First-principles data

LDA predicts that Hf2TiRu3Al6 in Imm2 has an energy of mixing ΔE_mix (reference states: TiRuAl2 and HfRuAl2, both in space group F-43m) of -0.929 meV/atom.